Formula & Functional & Result \\
\hline
bilayer with arsenene on top of SnSe & HSE06 with r2SCAN's spin-orbit shift & calculated band gap of SnSe 1.51 eV; calculated band gap of arsenene 2.12 eV \\
CaI2 on MoSSe & HSE06 with r2SCAN's spin-orbit shift & calculated band gap of MoSSe 1.94 eV; calculated band gap of CaI$_{2}$ 4.65 eV \\
ZrSeS on GaSe & HSE06 with r2SCAN's spin-orbit shift & calculated band gap of GaSe 2.98 eV; calculated band gap of ZrSeS 1.38 eV \\
BiClTe on SnSb2Te4 & HSE06 with r2SCAN's spin-orbit shift & calculated band gap of SnSb$_{2}$Te$_{4}$ 0.585 eV; calculated band gap of BiClTe 1.54 eV \\
bilayer with ZrNBr on top of PtTeS & HSE06 with r2SCAN's spin-orbit shift & calculated band gap of PtTeS 1.23 eV; calculated band gap of ZrNBr 2.58 eV \\
bilayer with CdI$_{2}$ on top of HfS$_{3}$ & HSE06 with r2SCAN's spin-orbit shift & calculated band gap of HfS$_{3}$ 1.94 eV; calculated band gap of CdI$_{2}$ 3.12 eV \\
bilayer with W$_{0.25}$Mo$_{0.75}$S$_{2}$ on top of HfS$_{2}$ & HSE06 with r2SCAN's spin-orbit shift & calculated band gap of HfS$_{2}$ 2.01 eV; calculated band gap of W0.25Mo0.75S2 2.06 eV \\
bilayer with CaFI on top of SnS & HSE06 with r2SCAN's spin-orbit shift & calculated band gap of SnS 2.13 eV; calculated band gap of CaFI 5.25 eV \\
WSe2 on BiBrTe & HSE06 with r2SCAN's spin-orbit shift & calculated band gap of BiBrTe 1.41 eV; calculated band gap of WSe$_{2}$ 1.72 eV \\
Ca(OH)2 on PtSSe & HSE06 with r2SCAN's spin-orbit shift & calculated band gap of PtSSe 2.11 eV; calculated band gap of Ca(OH)$_{2}$ 5.13 eV \\
bilayer with YOI on top of BiTeBr & HSE06 with r2SCAN's spin-orbit shift & calculated band gap of BiTeBr 1.41 eV; calculated band gap of YOI 4.44 eV \\
LaOI on PtO2 & HSE06 with r2SCAN's spin-orbit shift & calculated band gap of PtO$_{2}$ 3.43 eV; calculated band gap of LaOI 4.50 eV \\
bilayer with MgBr$_{2}$ on top of MoTeSe & HSE06 with r2SCAN's spin-orbit shift & calculated band gap of MoTeSe 1.59 eV; calculated band gap of MgBr$_{2}$ 5.90 eV \\
bilayer with PbO on top of GaGeTe & HSE06 with r2SCAN's spin-orbit shift & calculated band gap of GaGeTe 1.58 eV; calculated band gap of PbO 3.56 eV \\
bilayer with SnO on top of W$_{0.5}$Mo$_{0.5}$Te$_{2}$ & HSE06 with r2SCAN's spin-orbit shift & calculated band gap of W0.5Mo0.5Te2 1.29 eV; calculated band gap of SnO 3.96 eV \\
bilayer with GeSe on top of In2Se3-tet & HSE06 with r2SCAN's spin-orbit shift & calculated band gap of In$_{2}$Se$_{3}$-tet 1.50 eV; calculated band gap of GeSe 1.82 eV \\
bilayer with W$_{0.75}$Mo$_{0.25}$S$_{2}$ on top of PtSeTe & HSE06 with r2SCAN's spin-orbit shift & calculated band gap of PtSeTe 1.13 eV; calculated band gap of W0.75Mo0.25S2 2.05 eV \\
bilayer with LaOBr on top of MoO$_{3}$ & HSE06 with r2SCAN's spin-orbit shift & calculated band gap of MoO$_{3}$ 3.04 eV; calculated band gap of LaOBr 5.54 eV \\
bilayer with MoSeS on top of SbI$_{3}$ & HSE06 with r2SCAN's spin-orbit shift & calculated band gap of SbI$_{3}$ 2.42 eV; calculated band gap of MoSeS 1.94 eV \\
bilayer with PbO on top of ZnPS$_{3}$ & HSE06 with r2SCAN's spin-orbit shift & calculated band gap of ZnPS$_{3}$ 3.43 eV; calculated band gap of PbO 3.56 eV \\
bilayer with MoTeS on top of HfS$_{2}$ & HSE06 with r2SCAN's spin-orbit shift & calculated band gap of HfS$_{2}$ 2.01 eV; calculated band gap of MoTeS 1.49 eV \\
GeBi2Te4 on In2Se3-down & HSE06 with r2SCAN's spin-orbit shift & calculated band gap of In$_{2}$Se$_{3}$-down 1.50 eV \\
ScOBr on InSe & HSE06 with r2SCAN's spin-orbit shift & calculated band gap of InSe 2.39 eV; calculated band gap of ScOBr 4.83 eV \\
bilayer with Cu$_{2}$WS$_{4}$ on top of BiClTe & HSE06 with r2SCAN's spin-orbit shift & calculated band gap of BiClTe 1.54 eV; calculated band gap of Cu$_{2}$WS$_{4}$ 2.48 eV \\
bilayer with MoSSe on top of W$_{0.5}$Mo$_{0.5}$S$_{2}$ & HSE06 with r2SCAN's spin-orbit shift & calculated band gap of W0.5Mo0.5S2 2.05 eV; calculated band gap of MoSSe 1.94 eV \\
bilayer with SnO on top of W$_{0.75}$Mo$_{0.25}$Se$_{2}$ & HSE06 with r2SCAN's spin-orbit shift & calculated band gap of W0.75Mo0.25Se2 1.74 eV; calculated band gap of SnO 3.96 eV \\
HfS2 on ZnPS3 & HSE06 with r2SCAN's spin-orbit shift & calculated band gap of ZnPS$_{3}$ 3.43 eV; calculated band gap of HfS$_{2}$ 2.01 eV \\
LaOI on PtSSe & HSE06 with r2SCAN's spin-orbit shift & calculated band gap of PtSSe 2.11 eV; calculated band gap of LaOI 4.50 eV \\
Sb2Te3 on HfNBr & HSE06 with r2SCAN's spin-orbit shift & calculated band gap of HfNBr 2.97 eV; calculated band gap of Sb$_{2}$Te$_{3}$ 0.718 eV \\
bilayer with WTeS on top of MoSeTe & HSE06 with r2SCAN's spin-orbit shift & calculated band gap of MoSeTe 1.59 eV; calculated band gap of WTeS 1.65 eV \\
bilayer with InOCl on top of In2Se3-oct & HSE06 with r2SCAN's spin-orbit shift & calculated band gap of In$_{2}$Se$_{3}$-oct 1.50 eV; calculated band gap of InOCl 4.25 eV \\
bilayer with WTeSe on top of SnSe$_{2}$ & HSE06 with r2SCAN's spin-orbit shift & calculated band gap of SnSe$_{2}$ 1.45 eV; calculated band gap of WTeSe 1.49 eV \\